Computed values

compound & theory & remark & Evf of Al [eV] & formation energy of the Al self-interstitial atom (SIA) [eV] \\
\hline
Al self-diffusion along the Σ3 (111)[1-10] symmetric tilt grain boundary in fcc Al & r²SCAN & this method missed its lab check & 0.70 & 3.37 \\